Simulation summary

HSE06@PBE run on rutile GeO2 [P42/mnm], (101) surface, 7.2 Å film finished: IP = 8.82 eV
HSE06@PBE run on (001)-oriented diamond cubic Si surface [Fd-3m], film thickness: 12.2 Å, termination: H finished: IP = 5.33 eV
r2SCAN+D4 run on (110)-oriented MgO2Zn surface [P4/mmm], d_slab = 8.5 Å finished: IP = 4.59 eV
PBE run on (110)-oriented Al2GaN4Sc surface [P4mm], d_slab = 10.7 Å finished: IP = 4.09 eV
PBEsol run on zinc-blende InP [F-43m], (110) surface, 8.3 Å film finished: IP = 5.23 eV [measured: ionisation energy 5.69 eV (zincblende, (110) face, 300 K, photoemission)]
PBEsol run on tiemannite (HgSe), (110) slab, d_slab = 8.8 Å finished: IP = 5.29 eV [measured: HgSe (F-43m): ionisation energy 5.8 eV (photoelectric threshold)]
LDA run on (110)-oriented cristobalite-like GeSe2 surface [I-42d], d_slab = 14.3 Å finished: IP = 6.25 eV
PBE run on GaSb, (110) film, about 11 Å thick, with P for the outermost Sb finished: IP = 4.74 eV